PBEsol on r²SCAN+rVV10 geometries gives an unsupported (010) nanosheet comprising 6 cationic layers of orthorhombic Pca21-HfO2 (polar axis c, with 1 H2O taken up on each face per 26 Å² cell) (remark: not checked against measurements; sensitive to the arrangement of H) an unsigned vacuum potential jump ΔV_vac between opposite faces of 0.01 eV.
r²SCAN+rVV10 predicts that a substrate-free Hf0.5Zr0.5O2 film 6 cation layers thick, cut parallel to the (010) plane of the non-polar Pbcn crystal (indexed on a 4.9 × 5.7 × 5.2 Å cell, Hf and Zr in alternate planes, with 2 H2O taken up on each face per 26 Å² cell) (remark: not checked against measurements; it may have no barrier to the lower form; sensitive to the arrangement of H; only metastable) has an unsigned vacuum potential jump ΔV_vac between opposite faces of 0.58 eV and an IP − IP_bare (each from the bulk valence band edge and averaged over both faces) of -1.30 eV.
r²SCAN on r²SCAN+rVV10 geometries gives a freestanding (112)-oriented tetragonal ZrO2 (P42/nmc) thin film with a thickness of 8 cation layers (indexed on a 3.6 × 3.6 × 5.2 Å cell, with 4 H2O taken up on each face per 37 Å² cell) (remark: not checked against measurements; it may have no barrier to the lower form; sensitive to the arrangement of H; only metastable) an unsigned vacuum potential jump ΔV_vac between opposite faces of 0.01 eV.